Simulation summary

At the r²SCAN level, the (110) face of C15 HfW2 in Fd-3m, no. 227 shows a surface energy γ of 3.33 J/m^2.
According to r2SCAN+rVV10, the (011) surface of CaTbAlTe4 in Pnma has a surface energy γ of 0.56 J/m^2.
According to r²SCAN, the (100) surface of Nb3V7O20 in Cm has a surface energy γ of 1.02 J/m^2.
At the r2SCAN+rVV10 level, the (10-14) face of Li3CdAsSe in R-3m, no. 166 shows a surface energy γ of 0.46 J/m^2.
At the r²SCAN level, the (10-13) face of RuIr2Zn9 in P-3m1, no. 164 (remark: perhaps lowered by a distortion) shows a surface energy γ of 1.19 J/m^2.
According to r²SCAN, the (110) face of Ba5Pt2Ga2O5 in P4/nmm, no. 129 has a surface energy γ of 0.55 J/m^2.
At the GGA-PBEsol level, the (100) surface of CsCl-type RuSi in Pm-3m shows a surface energy γ of 2.21 J/m^2.
At the r²SCAN level, the (001) face of MgRhSn2 in Pnma, no. 62 shows a surface energy γ of 0.65 J/m^2.
At the r2SCAN+rVV10 level, the (0001) face of InSBr (indium sulfide bromide) in R3m, no. 160 shows a surface energy γ of 0.12 J/m^2.
At the r²SCAN level, the (103) surface of ScHf7N10 in Pm shows a surface energy γ of 1.41 J/m^2.
At the r²SCAN level, the (210) face of SrSnTe2 in Fd-3m, no. 227 shows a surface energy γ of 0.33 J/m^2.
At the r²SCAN level, the (012) face of Ta2NbCo3Si3 in Pnma, no. 62 (without spin polarization) shows a surface energy γ of 3.13 J/m^2.